prereaction complex for the ligand exchange IrH2F4(g) + SiH4(g) → IrH3F3(g) + SiH3F(g), spin doublet / ωB97X-D3(BJ) / F-Si distance (additional bond between the two reactants): 2.13 Å / F-Si Mayer bond order (additional bond between the two reactants): 0.35 / total Hirshfeld charge on the first reactant's atoms: -0.16 e / net spin population on the first reactant's atoms: 0.05
2×1-reconstructed silicon (100) surface with each dimer capped by one OH and one H, every OH at the same end along the row, reaction O-H* + Ti(NMe2)4 → O-Ti(NMe2)3* + HNMe2 (first ligand exchange), slab area 1.18 nm² per cell / r2SCAN+rVV10 (remark: its k-points omit Γ, so the gap may be too wide) / lowest unoccupied level of the slab (after the step, with any gaseous product gone, relative to vacuum): -2.79 eV
gaseous ScCl2(NEt2), name: dichloro(diethylamido)scandium / ωB97X-D3(BJ) / zero-point energy: 3.847 eV
dangling bond on a Si atom bonded to three N, with F added, near the interface of Si3N4 on the polar orientations of GaN, 5.1 Å into amorphous Si3N4 from interface 2 (N face, (000-1), of GaN) / r2SCAN (remark: one site in one model; the site was built around H, so may be tight; a lower structure may be missing; not checked against measurements) / binding energy (positive if bound) relative to interstitial F 4.7 Å into the amorphous Si3N4 (Fermi level at the VBM of GaN): 3.71 eV / binding energy (positive if bound) relative to interstitial F 4.7 Å into the amorphous Si3N4 (Fermi level at mid-gap of GaN): 3.50 eV / binding energy (positive if bound) relative to interstitial F 4.7 Å into the amorphous Si3N4 (Fermi level at the CBM of GaN): 2.32 eV
Ni(CH2CHCH2)Cp adsorbed on Al-terminated Ni2Al3(10-11) / r2SCAN+rVV10//rev-vdW-DF2 (remark: the same calculation in rev-vdW-DF2 missed its lab check on binding energies) / harmonic free energy of adsorption at 10 Pa (200 °C): 0.03 eV / harmonic free energy of adsorption at 10 Pa (300 °C): 0.31 eV / harmonic free energy of adsorption at 10 Pa (400 °C): 0.58 eV
4H-SiC, O_C-S_C associate, 4H polytype, charge +1, spin 1/2, on the hexagonal site of C and the hexagonal site of C, about C1 symmetry, nucleus: Si with 1 O at 1.77 Å and 3 C at 1.84 to 1.88 Å, 3.22 Å from the atom with the most spin / PBEsol on HSE06 geometries (remark: probably depends on the cell's size; sensitive to the k-mesh; rough, as it's sensitive to the k-mesh; the isotropic part lacks core polarization) / isotropic ²⁹Si hyperfine coupling a: -52.9 MHz / axial ²⁹Si hyperfine coupling b (A∥ = a + 2b): -1.14 MHz
Mo(PhEt)2 adsorbed on Mo(321) precovered with 7.8 H per nm², 1.67 nm² cell, PhEt: ethylbenzene / optB88-vdW//rev-vdW-DF2 (remark: the same calculation in rev-vdW-DF2 missed its lab check on clean surfaces; an adsorbate's ring lies on the surface, and has nearly left its metal) / adsorption energy (negative if bound): -4.64 eV / change in adsorption energy from the clean surface (positive if weaker): 0.89 eV
amorphous In-Ga oxide (In:Ga = 3:1), O atom (bonded to 2 In and 2 Ga at 1.87 to 2.35 Å), defect-free, quenched sample 6 / r2SCAN (remark: such values missed their lab check; a learned potential made the glass) / quadrupole coupling C_Q of ¹⁷O: 3.28 MHz / field-gradient asymmetry η: 0.45